First-principles data

compound, case, functional, remark, result
gaseous RuEt, name: ethylruthenium, ωB97M-V without VV10//ωB97X-D3(BJ), "a species has a lower, rearranged form", permanent electric dipole moment 1.61 D
gaseous [Cd(NMe2)2]2, -, PBE0-D3(BJ), -, total dipole moment 0.67 D; HOMO level -5.20 eV; computed ε_LUMO − ε_HOMO 4.31 eV; zero point energy 852.8 kJ mol⁻¹; standard molar entropy at 298 K 672 J/(mol K); ω of the strongest IR band (harmonic) 2920 cm⁻¹
an isolated pair of neutral Ne and Na atoms, "lowest electronic state found, positive if the Na end is positive", scalar-relativistic r²SCAN, -, dipole moment at a separation of 0.35 Å -0.62 D; dipole moment at a separation of 0.4 Å -0.82 D; dipole moment at a separation of 0.45 Å -0.94 D; dipole moment at a separation of 0.5 Å -1.01 D; dipole moment at a separation of 0.6 Å -1.60 D; dipole moment at a separation of 0.7 Å -1.72 D
gaseous CH3CCl3, "name: 1,1,1-trichloroethane", ωB97M-V without VV10//ωB97X-D3(BJ), -, permanent electric dipole moment 1.74 D; mean static electronic polarizability ⟨α⟩ 10.2 Å³